WC predicts that rhombohedral InBSb2 (space group R3m, no. 160) has a DOS near E_F (about ±0.2 eV) of 0.215 states/eV per atom and a mean magnitude of the group velocity on the Fermi surface of 4.587 10⁵ m/s.
r²SCAN predicts that hexagonal WN (space group P6_3mc, no. 186) has a DOS near E_F (about ±0.2 eV) of 0.662 states/eV per atom and a mean magnitude of the group velocity on the Fermi surface of 4.120 10⁵ m/s.
GGA-PBE predicts that monoclinic SnPtTe4 (space group P2/m, no. 10) (+2.4% uniaxial strain along [010]) has a DOS near E_F (about ±0.2 eV) of 0.369 states/eV per atom, a total energy per atom referenced to zero strain of 3.814 meV per atom and a σ (uniaxial, tension positive) of 1.627 GPa.
GGA-PBE predicts that tetragonal MgCuPI (space group P4/mmm, no. 123) has a DOS near E_F (about ±0.2 eV) of 0.616 states/eV per atom.
RPBE gives TiMoGeSi3 (space group C2) (-1.5% biaxial strain in the (001) plane) a DOS near E_F (about ±0.2 eV) of 0.420 states/eV per atom, a total energy per atom referenced to zero strain of 5.707 meV per atom and an average in-plane stress (σ_xx + σ_yy)/2 (tensile > 0) of -4.378 GPa.
GGA-PBEsol gives cubic ordered Zr0.25Ti0.75N (space group Pm-3m, no. 221) (+2% uniaxial strain along [001], other dimensions held) a DOS near E_F (about ±0.2 eV) of 0.425 states/eV per atom, a total energy per atom referenced to zero strain of 5.988 meV per atom and a σ (uniaxial, tension positive) of 9.957 GPa.
AM05 predicts that a sheet of HfPtZr2Te8 has a DOS near E_F (about ±0.2 eV) of 0.360 states/eV per atom.
MS2 predicts that Li2ScVRh4 (space group R-3m) has a DOS near E_F (about ±0.2 eV) of 0.617 states/eV per atom.
LDA predicts that TiWO5 (space group Amm2) has a DOS near E_F (about ±0.2 eV) of 0.092 states/eV per atom.
LDA gives gamma-TiCu (space group P4/nmm) (at 6 GPa) a DOS near E_F (about ±0.2 eV) of 0.556 states/eV per atom and a mean magnitude of the group velocity on the Fermi surface of 4.040 10⁵ m/s.
r²SCAN gives tetragonal Ni2V2N (space group P4/mmm, no. 123) a DOS near E_F (about ±0.2 eV) of 1.048 states/eV per atom.
GGA-PBEsol predicts that a free-standing 2D crystal of FeRhO4 (on the lattice of FeCoO4) has a DOS near E_F (about ±0.2 eV) of 0.652 states/eV per atom, a spin polarization around the Fermi energy of -55.76 % and a largest on-site spin moment of 1.941 μB.
GGA-PBE gives rock-salt HfN (space group Fm-3m) a DOS near E_F (about ±0.2 eV) of 0.314 states/eV per atom and a mean magnitude of the group velocity on the Fermi surface of 10.58 10⁵ m/s.
GGA-PBE predicts that rhombohedral GaAlNSb (space group R3m, no. 160) has a DOS near E_F (about ±0.2 eV) of 0.256 states/eV per atom.
GGA-PBE gives tetragonal CaMoO2S (space group P4/mmm, no. 123) a DOS near E_F (about ±0.2 eV) of 0.466 states/eV per atom.
Measurements on Ru (P63/mmc) find a shear modulus of 172.7 GPa and a Young's modulus of 413.7 GPa (annealed). GGA-PBE predicts that face-centered cubic Ru has a DOS near E_F (about ±0.2 eV) of 1.111 states/eV per atom, a mean magnitude of the group velocity on the Fermi surface of 6.655 10⁵ m/s, a VRH shear modulus G of 182.9 GPa, a VRH-averaged elastic modulus E of 457.9 GPa, an elastic stiffness c11 of 468.5 GPa and an elastic stiffness c12 of 226.7 GPa.